Compound & Symmetry & Case & Method & Result \\
\hline
NbAlRu & No. 51 & - & PET-OMAD-S (machine-learned potential) & G$_H$ 77.44 GPa; aggregate Young's modulus Y (VRH) 202.6 GPa; isotropic Poisson ratio (VRH) 0.308; longitudinal wave velocity of the polycrystalline aggregate 5.910 km s⁻¹; aggregate shear-wave velocity V$_S$ 3.112 km s⁻¹; Debye temperature from elastic constants 417.3 K \\
C5H7N3O3 & P21/c & at 6 GPa & SevenNet-0+D3(BJ) (machine-learned potential) & lowest zone-center optical phonon frequency (negative if imaginary) 56.20 cm⁻¹ \\